With PBEsol, we obtain for tetragonal KAlSe₂ (I4̄2d, #122) a static permittivity of 9.5.
Calculations on rhombohedral Mg₂Hg₂S₃Se (R3m, #160) (-2% isotropic strain within the (112̄0) plane) with HSE06 yield a lattice constant a of 4.108 Å, a lattice constant c of 39.63 Å, a density of 5.273 g/cm³, a mean distance to the nearest neighbour of 2.486 Å, a shortest distance from Mg to its first shell of neighbours of 2.433 Å and a longest distance from Mg to its first shell of neighbours of 2.559 Å.
With HSE06, we obtain for orthorhombic ScRhCoCd (Imm2, #44) a net moment of 0.35 μB per atom.
With SevenNet-l3i5 (machine-learned potential), we obtain for tetragonal ScPdCuGe₂ (I4̄m2, #119) a volume of 16.7 Å³ per atom.